wurtzite-derived beryllium silicon nitride, Te dopant on a Be site, 1 in 8 by GGA-PBEsol => substitution energy 9.97 eV